Calculated properties

MoHCp(CO)3 adsorbed on Mo(110) / rev-vdW-DF2 (remark: some starts fell apart, so it may be short-lived) / shortest Mo_ads–Mo_surf distance: 2.85 angstrom / minimum bond length from adsorbed-species carbon to surface molybdenum: 2.08 angstrom / minimum bond length from adsorbed-species oxygen to surface molybdenum: 2.13 angstrom / minimum bond length from adsorbed-species hydrogen to surface molybdenum: 1.87 angstrom / longest Mo–C bond in the adsorbed species: 2.35 angstrom / maximum C-C bond length within the adsorbate: 1.43 angstrom
MoF4 adsorbed on Mo/N-terminated β-Mo2N(001) / rev-vdW-DF2 / shortest Mo_ads–Mo_surf distance: 2.76 angstrom / minimum bond length from adsorbed-species fluorine to surface molybdenum: 2.11 angstrom / longest Mo–F bond in the adsorbed species: 2.03 angstrom